Simulation summary

[PBE+D3(BJ)] Hf2ZrSe6 (P-3m1), +2.4% biaxial strain in the (0001) plane: energy relative to the unstrained structure = 11.12 meV atom⁻¹, mean in-plane stress (negative in compression) = 3.012 GPa
[PBE+D3] monoclinic copper cadmium tin oxide Cu2CdSnO4 (C2/m), -3.6% biaxial strain parallel to (100): energy relative to the unstrained structure = 19.42 meV atom⁻¹, mean in-plane stress (negative in compression) = -6.325 GPa
[PBE+D4] zinc-blende GaAs (F-43m), +1% biaxial strain in the (110) plane: energy relative to the unstrained structure = 2.199 meV atom⁻¹, mean in-plane stress (negative in compression) = 1.505 GPa
[DFT-r2SCAN] wurtzite GaN (P63mc), +1% biaxial strain in the (0001) plane: energy relative to the unstrained structure = 3.120 meV atom⁻¹, mean in-plane stress (negative in compression) = 4.329 GPa
[PBE+D3(BJ)] trigonal GaIn3TeSe3 (P3m1), +2% [11-20] uniaxial strain: energy relative to the unstrained structure = 1.849 meV atom⁻¹, tension-positive uniaxial stress = 1.047 GPa
[SevenNet-l3i5 (machine-learned potential)] tetragonal indium lithium oxide InLiO (P4/mmm), -0.75% biaxial strain parallel to (001): energy relative to the unstrained structure = 0.916 meV atom⁻¹, mean in-plane stress (negative in compression) = -1.478 GPa
[DFT (LDA)] orthorhombic ordered Mo0.5W0.5O3 (Amm2), +1.6% biaxial strain parallel to (001) (remark: doubtful: it includes the strain energy of another functional's geometry): energy relative to the unstrained structure = 10.05 meV atom⁻¹
[PET-OMat-S (machine-learned potential)] CuAu-type In0.5Ga0.5P, -1.5% biaxial strain parallel to (001): energy relative to the unstrained structure = 3.352 meV atom⁻¹, mean in-plane stress (negative in compression) = -1.579 GPa
[DFT-PBEsol] ilmenite-type ZnSnO3 (R-3), +1% biaxial strain in the (10-10) plane: energy relative to the unstrained structure = 1.405 meV atom⁻¹, mean in-plane stress (negative in compression) = 2.148 GPa
[MACE-MPA-0 (machine-learned potential)] orthorhombic tungsten molybdenum silicide W2MoSi6 (C222), -0.75% biaxial strain parallel to (001): energy relative to the unstrained structure = 2.598 meV atom⁻¹, mean in-plane stress (negative in compression) = -4.203 GPa
[PET-OMat-S (machine-learned potential)] β-MoSi2, +2% biaxial strain parallel to (0001): energy relative to the unstrained structure = 11.27 meV atom⁻¹, mean in-plane stress (negative in compression) = 6.308 GPa
[DFT-PBE] gallium antimonide GaSb, -4.5% biaxial strain parallel to (111): energy relative to the unstrained structure = 45.15 meV atom⁻¹, mean in-plane stress (negative in compression) = -5.684 GPa
[Stillinger-Weber (force field)] monoclinic Zn6S2Se3Te (Cm), -1.2% [010] uniaxial strain: energy relative to the unstrained structure = 0.980 meV atom⁻¹, tension-positive uniaxial stress = -1.167 GPa
[revPBE+D3(BJ)] monoclinic AuTeI (P2_1/c), +3% biaxial strain parallel to (010) (remark: doubtful: it includes the strain energy of another functional's geometry): energy relative to the unstrained structure = 8.748 meV atom⁻¹
[DFT-r2SCAN] trigonal calcium beryllium arsenide CaBe2As2 (P-3m1), -1% [0001] uniaxial strain: energy relative to the unstrained structure = 0.823 meV atom⁻¹, tension-positive uniaxial stress = -1.445 GPa
[BKS (force field)] α-cristobalite SiO2 (P4_12_12), [110], [001] shear strain component = +3.38%: energy relative to the unstrained structure = 3.366 meV atom⁻¹, τ = 2.422 GPa
[PET-OMat-S (machine-learned potential)] orthorhombic hafnium vanadium silicide HfV3Si8 (Amm2), uniaxial strain ∥ [001]: +1.5%, transverse dimensions constant: energy relative to the unstrained structure = 1.918 meV atom⁻¹, tension-positive uniaxial stress = 2.897 GPa
[PET-OMat-S (machine-learned potential)] rhombohedral Cu3TeS3Cl (R3m), [1-100], [11-20] shear strain component = +3%: energy relative to the unstrained structure = 1.419 meV atom⁻¹, τ = 0.723 GPa
[PET-OMat-S (machine-learned potential)] trigonal indium gallium aluminum nitride In3GaAl2N6 (P3m1), +1.2% biaxial strain parallel to (11-20): energy relative to the unstrained structure = 3.494 meV atom⁻¹, mean in-plane stress (negative in compression) = 3.457 GPa
[MACE-MPA-0 (machine-learned potential)] rhombohedral Zn4CdS4Se (R3m), -3.6% [11-20] uniaxial strain: energy relative to the unstrained structure = 6.724 meV atom⁻¹, tension-positive uniaxial stress = -2.744 GPa
[PET-OMat-S (machine-learned potential)] cubic CdRbF3, [001], [110] shear strain component = +2.25%: energy relative to the unstrained structure = 0.491 meV atom⁻¹, τ = 0.378 GPa
[PET-MAD-S 1.6 (machine-learned potential)] Hf3Sn3N8 (R-3m), -1% biaxial strain in the (11-20) plane: energy relative to the unstrained structure = 3.346 meV atom⁻¹, mean in-plane stress (negative in compression) = -4.152 GPa
[LAK] Sb2Se2Te, sheet, +3% in-plane biaxial strain: energy relative to the unstrained structure = 14.04 meV atom⁻¹, mean in-plane 2D stress (positive = tensile) = 2.319 N/m
[DFT-r2SCAN] orthorhombic GeSi2N4 (Imma), +1.6% biaxial strain parallel to (001): energy relative to the unstrained structure = 7.583 meV atom⁻¹, mean in-plane stress (negative in compression) = 8.394 GPa
[Tersoff (force field)] GeSi3 (Fmm2), -1% biaxial strain in the (100) plane: energy relative to the unstrained structure = 2.315 meV atom⁻¹, mean in-plane stress (negative in compression) = -1.718 GPa
[DFT-PBEsol] anatase-type ZrO2, -3% (110) biaxial strain, out-of-plane dimension fixed: energy relative to the unstrained structure = 33.21 meV atom⁻¹, mean in-plane stress (negative in compression) = -12.73 GPa
[DFT (LDA)] orthorhombic scandium indium aluminum nitride Sc2In3Al3N8 (Cmm2), [100], [001] shear strain component = +0.75%: energy relative to the unstrained structure = 0.191 meV atom⁻¹, τ = 0.632 GPa
[DFT-PBE] NaH (Fm-3m), -2.25% biaxial strain in the (001) plane: energy relative to the unstrained structure = 2.914 meV atom⁻¹, mean in-plane stress (negative in compression) = -1.653 GPa
[DFT-PBEsol] cubic barium zirconium titanium oxide Ba2ZrTiO6 (Fm-3m), -0.5% [001] uniaxial strain: energy relative to the unstrained structure = 0.312 meV atom⁻¹, tension-positive uniaxial stress = -1.406 GPa
[MACE-MPA-0 (machine-learned potential)] rhombohedral Rh-Co compound RhCo (R-3m), -1% biaxial strain parallel to (11-20): energy relative to the unstrained structure = 3.698 meV atom⁻¹, mean in-plane stress (negative in compression) = -4.661 GPa
[GFN1-xTB (tight binding)] tetragonal indium gallium nitride InGa2N3 (I-4m2), +2% [001] uniaxial strain: energy relative to the unstrained structure = 1.410 meV atom⁻¹, tension-positive uniaxial stress = 1.610 GPa
[PET-OMat-S (machine-learned potential)] hexagonal La-Hg compound LaHg2 (P6/mmm), -3% (0001) biaxial strain, out-of-plane dimension fixed: energy relative to the unstrained structure = 24.21 meV atom⁻¹, mean in-plane stress (negative in compression) = -5.213 GPa